free-standing HfO2 slab (parent phase: monoclinic P21/c, orientation: (-101), cation layers: 8), H2O coverage of 4 per 35 Å² on each side; one-shot HSE06 on r2SCAN+rVV10 orbitals and geometries (remark: not checked against measurements; some molecules are loosely bound and turn easily; sensitive to the arrangement of H); change in ionisation energy from the bare film (from the bulk band edge, mean of both faces): -0.10 eV
cubic BN (F-43m), O-Mg pair (O_N–Mg_B), charge 0, atom: N with 3 B at 1.50 to 1.51 Å and 1 Mg at 1.82 Å, 1.8 Å from the defect; r2SCAN ΔSCF (remark: such values missed their lab check); core-level N 1s binding-energy shift (relative to the perfect crystal): -1.39 eV; initial-state part of the N 1s shift (relative to the perfect crystal): -1.64 eV; final-state (screening) part of the N 1s shift (relative to the perfect crystal): 0.25 eV
the gas-phase protolysis SiH(CH3)3 + CH3C(O)OH → Si(CH3)3(OC(CH3)(O)) + H2; ωB97M-V//ωB97X-D3(BJ); Eckart tunneling factor at the highest transition state (100 °C): 1.6; Eckart tunneling factor at the highest transition state (200 °C): 1.3; Eckart tunneling factor at the highest transition state (300 °C): 1.2; Eckart tunneling factor at the highest transition state (400 °C): 1.1
monoclinic ZrO2 (P21/c), Y atom occupying a Zr lattice site (Y_Zr), charge +1, spin 1, about C1 symmetry, nucleus: Y with 7 O at 2.17 to 2.37 Å, part of the defect, 2.37 Å from the atom with the most spin; DD-PBE0 on HSE06 geometries (remark: a lower, rearranged state exists; the isotropic part lacks core polarization); isotropic ⁸⁹Y hyperfine coupling a: 2.45 MHz; axial ⁸⁹Y hyperfine coupling b (A∥ = a + 2b): -0.21 MHz